Hf3Te [Pm-3n]
functional: r2SCAN
net magnetic moment μ: 0.00 Bohr magnetons per atom

Li7B8C8 [P-3m1]
functional: r2SCAN
formation energy per atom: -0.37 eV atom⁻¹

KNaSb2Se4 [P1], (10-1) surface
functional: r²SCAN+rVV10
surface energy γ: 0.24 J m⁻²

Pd3S [#63], spin-orbit: if heavy
functional: phonons alone in r²SCAN, at 300 K
resistivity due to phonon scattering at room temperature, calculated with the r2SCAN functional and any correction for spin-orbit interaction: 30.05 μΩ cm
electron MFP at room temperature (r²SCAN, incl. SOC correction if any): 10.9 nm

V3Ta3C [#141]
functional: r2SCAN
modulus of rigidity: 93 GPa
E-modulus: 243 GPa

ReAlO4 [#65]
functional: r2SCAN
Ep,mid/Ep,max of the three principal plasma energies: 0.90
flat-surface solar absorptance: 77 %
luminous transmittance in daylight (10 nm film): 89 %
quasi-static Q_LSPR (−ε1/ε2) at 633 nm: 0.00
spectral reflectance at 633 nm: 21 %
reflectance contrast between polarisations at 633 nm: 21 points

AlRhO3 [P63/mmc], temperature: 300
functional: r2SCAN
highest principal lattice thermal conductivity (LTC) at room temperature from an r2SCAN phonon BTE calculation: 129.36 W/m·K
lattice contribution to the thermal conductivity at room temperature (directional average, single isotope per element, r2SCAN + BTE): 99.62 W/m·K
four-phonon contribution to the total scattering rate of heat-carrying phonons at room temperature (BTE, r2SCAN): 1.9 %
r2SCAN BTE mean free path Λ50 at 50% thermal conductivity accumulation at room temperature: 107.4 nm
r2SCAN-BTE κl ∥ a at room temperature: 129.36 W/m·K
lattice contribution to the thermal conductivity along b at room temperature (Boltzmann transport, r2SCAN meta-GGA): 129.36 W/m·K

Al8Sc3Ge [#12]
functional: r2SCAN
r2SCAN resistivity of a square wire of width 8 nm at room temperature: 27.1 μΩ cm

WSe2 [#187], carriers: electrons
functional: a thermal average over PBEsol's bands (fitted to HSE06's, with spin-orbit coupling)
electron conductivity mass m*c from the HSE06 band structure: 0.488 m_0

ZnAu2K2 [#139]
functional: r2SCAN
crystal density: 5.69 g/cm^3
formation energy with respect to competing phases: 140 meV/atom
cohesive energy (E_coh): 2.17 eV atom⁻¹
DOS at the Fermi level: 0.36 per eV per atom

Ta2AcO6 [#123]
functional: r²SCAN, from the optical spectrum
plasma frequency ωp of the free electrons: 3.11 eV

NiIr7Si8 [Pm]
functional: r2SCAN
average volume per atom: 14.0 Å^3/atom

AlLiSiTe4 [#82]
functional: r2SCAN
average volume per atom: 31.4 Å^3/atom

IrPtBa2O6 [#164]
functional: PBEsol
remark: the magnetic order is undecided
net magnetic moment μ: 0.00 Bohr magnetons per atom

Fe2CaAs2 [#164]
functional: r2SCAN
crystal density: 5.12 g/cm^3
formation energy with respect to competing phases: 12 meV/atom
cohesive energy (E_coh): 4.01 eV atom⁻¹
DOS at the Fermi level: 0.22 per eV per atom

NbSe [#166]
functional: r2SCAN
incompressibility: 94 GPa